DFT results

compound & system & functional & remark & log10 of the reaction probability per collision from the gas (300 °C, if the layer doesn't block it) \\
\hline
the reaction Al(CH3)3* → Al(CH3)2* + CH3* on Mo(321) precovered with 3.0 (CH3)3CN per nm² & 1.67 nm² cell & harmonic transition-state theory on rev-vdW-DF2 & this method missed its lab check on clean surfaces' barriers; the layer has a lower arrangement that the search missed; the layer rearranges into a higher form than its reference, and a lower one may exist; the search may have missed a lower arrangement of the layer; may be too fast, as any rise to the separated fragments isn't counted & -0.1 \\